TiWC (P3m1), -2% biaxial strain in the (10-10) plane / r²SCAN / volume 12.2 Å³ per atom